Computed values

compound; symmetry; case; functional; remark; formation energy [eV]
YScCSe; R3m; neutral Xe interstitial, 64-atom cell, from the pure elements; HSE; doubtful: it includes the strain energy of another functional's geometry; 9.36
TiTa2VSi8; C2; neutral H interstitial, 36-atom cell, from the pure elements; MS0; doubtful: it includes the strain energy of another functional's geometry; 1.43
Ti4Mo; #2; neutral antisite titanium on the molybdenum sublattice (Ti_Mo), 30-atom host supercell, Ti-rich regime; GGA-PBEsol; -; 0.14
xieite (FeCr2O4); -; neutral antisite chromium on the iron sublattice (Cr_Fe), 42-atom simulation cell, with respect to the elemental phases; r²SCAN; doubtful; -1.01
Mo5Ge3C; #193; neutral germanium vacancy (V_Ge), 36-atom simulation cell, with respect to the elemental phases; LAK; doubtful: it includes the strain energy of another functional's geometry; 1.91
VB2F8; #12; neutral interstitial lithium atom (Li_i), 33-atom simulation cell, with respect to the elemental phases; BEEF-vdW; doubtful: it includes the strain energy of another functional's geometry; -0.80
BiSb2GaTe6; P1; neutral Sb vacancy (site 1 of 2), 30-atom cell, from the pure elements; LDA; doubtful: it includes the strain energy of another functional's geometry; 1.43
SrMg5Bi4; #164; neutral bismuth vacancy (V_Bi) (4-fold site), 40-atom simulation cell, with respect to the elemental phases; r2SCAN+D3(BJ); doubtful: it includes the strain energy of another functional's geometry; 3.26